compound  system  functional  shift of the vacuum level by the adsorbate (relative to the adsorbate-free surface) [eV]
α-cristobalite SiO2(101) with 4.9 single silanols per nm²  intact adsorbed SiMe3(OMe), coverage 0.61 per nm²  r2SCAN on r2SCAN+rVV10 geometries  -0.41